Simulation summary

defect complex of an oxygen vacancy and an added sulfur atom near the a-HfO2/a-In2O3 heterointerface, a-HfO2 side of interface 1, d = 5.4 Å by HISS (remark: one site in one model; a metastable level in HSE06; the same calculation in HSE06 missed its lab check) → ε(+2/+1) − E_VBM, a-In2O3 2.79 eV, ε(+1/0) − E_VBM, a-In2O3 1.59 eV
amorphous In-Zn oxide (In:Zn = 1:5), Zn atom (bonded to 5 O; 2.36 Å from the defect) at an O vacancy holding two H (charge +2; as one H on metal and a hydroxyl; the missing O was bonded to 2 In and 2 Zn; nearest metals Zn at 1.8 Å, In at 2.4 Å, In at 2.4 Å, Zn at 2.8 Å and Zn at 3.6 Å) by LAK on r2SCAN geometries (remark: such values missed their lab check; a learned potential made the glass) → ⁶⁷Zn quadrupole coupling constant (C_Q) 9.1 MHz
amorphous In-Ga-O with In:Ga = 3:1, In atom (bonded to 5 O and 1 H; to 6 O without the defect; 2.26 Å from the defect) at an O vacancy holding one H (charge +1; as H on metal; the missing O was bonded to 4 In; nearest metals In at 1.9 Å, In at 2.3 Å, In at 2.6 Å, In at 2.8 Å and In at 3.3 Å) by LAK on r2SCAN geometries (remark: such values missed their lab check, which had only other elements; a learned potential made the glass; the sign means little, as η is near 1) → indium-115 quadrupolar coupling C_Q -268 MHz
post-reactive complex for GaF3 + Si2Cl6 → Ga(SiCl3)F2 + SiCl3F (silylation, gas phase), S = 0 by ωB97M-V//ωB97X-D3(BJ) (remark: not checked against measurements) → H − H(separated reactants) at 298 K -136.5 kJ/mol
rhombohedral Bi2Se3, Cr_i center by HSE06 (remark: a lower state may be missing; a charge may not be stable; this method missed its lab check on levels) → zero-phonon line for electron capture in charge state +3 0.61 eV, relaxation energy E_rel (electron capture, initial charge +3) 0.28 eV, average vibrational quantum for electron capture by a centre of charge +3 16 meV, lower bound on the electron–phonon coupling strength (Huang–Rhys S) for electron capture at defect charge +3 17.2, classical barrier for nonradiative electron capture in the +3 charge state 0.09 eV, peak emission energy Eem for electron capture at charge +3 (if radiative) 0.33 eV
clean TiC(100) with adsorbed PH3, coverage 0.82 per nm², reacted: split into PH2 (on C and Ti) and H (on C), 1 P-H bond opened by RPBE (remark: the same calculation in r2SCAN+rVV10 missed its lab check; other products may be lower) → energy of reactive adsorption from the gas phase, negative for exothermic adsorption -0.71 eV
a-InGaZnO (In:Ga:Zn = 2:3:1), O atom (bonded to 3 Ga; 2.80 Å from the defect) at an O vacancy holding two H (charge 0; as two H on metals; the missing O was bonded to 1 In and 2 Ga; nearest metals Ga at 1.8 Å, In at 2.2 Å, Ga at 2.4 Å, Ga at 3.4 Å and Ga at 3.8 Å) by HSE06 on r2SCAN geometries (remark: such values missed their lab check; a learned potential made the glass) → oxygen-17 quadrupolar coupling C_Q 5.75 MHz
an O vacancy in amorphous In-Ga-Zn oxide (In:Ga:Zn = 3:2:1), 174-atom sample no. 6, Fermi level at the conduction band minimum, against ½O2 by r2SCAN (remark: a learned potential made the glass; not checked against measurements) → min. E_f over sites (charge state +2) 1.57 eV
unfunctionalized (10-10) face of ZnO in the wurtzite structure, F atom (bonded to 3 Zn of the surface) of reacted MoF6 (split into F5MoO (with O from the slab, on Zn) and F (on Zn)), θ = 0.75 nm⁻² by r2SCAN ΔSCF on r2SCAN+rVV10 geometries (remark: its lab check passed, but had no case like this; other products may be lower) → binding energy Eb of the fluorine 1s level with respect to the vacuum level of the surface without adsorbates (calibrated to one measured line) 690.33 eV
hydroxylated (-111) surface of monoclinic ZrO2 with 4.5 bridging OH groups per nm², N atom (bonded to 3 H, and to Zr of the surface; donating an H bond to O) of intact adsorbed NH3, θ = 0.75 nm⁻² by HSE06 ΔSCF on r2SCAN+rVV10 geometries (remark: not checked against measurements; a bond of the surface opens) → ΔEB(N 1s) relative to N bound to 3 H in NH3(g) -1.12 eV
the reaction HfH(NH)* → Hf(NH)* + H* on Hf/N-terminated HfN(100) by optB88-vdW//rev-vdW-DF2 (remark: the same calculation in rev-vdW-DF2 missed its lab check) → reaction barrier measured from the adsorbed reactant 1.02 eV
a single In adatom on Al(111) by RPBE (remark: the same calculation in r2SCAN+rVV10 missed its lab check on barriers) → hopping barrier along the easiest diffusion direction 0.029 eV